[r²SCAN] Zn-site-doped InGaZnO4 (R3m, Si/(Si + Zn) = 4 at.%, N_Si = 4.9×10²⁰ cm⁻³), Ga and Zn in different layers, q = 0 dopant with periodic images, r2SCAN lattice of the undoped host, site point group m (remark: not checked against measurements): average Si nearest-neighbor distance = 1.664 angstrom, distance from Si to its closest neighboring atom = 1.662 angstrom, longest first-neighbour distance around the silicon atom = 1.670 angstrom, off-centre displacement of silicon = 0.12 angstrom, average nearest-neighbor distance of the replaced atom in the undoped crystal = 1.987 angstrom, mean linear strain ε_lin if the fixed-cell constraint were released = 0.093 %
[r²SCAN] cubic BN (F-43m) doped with Si on 1.56% of the N sites (1.3×10²¹ cm⁻³), periodically repeated neutral impurity with 3m point symmetry, at the pure host's r2SCAN lattice constants (remark: not checked against measurements; another form is close in energy, and other methods may prefer it): average Si nearest-neighbor distance = 1.810 angstrom, distance from Si to its closest neighboring atom = 1.785 angstrom, longest first-neighbour distance around the silicon atom = 1.885 angstrom, off-centre displacement of silicon = 0.05 angstrom, magnetic moment per dopant atom = 1 Bohr magnetons, average nearest-neighbor distance of the replaced atom in the undoped crystal = 1.563 angstrom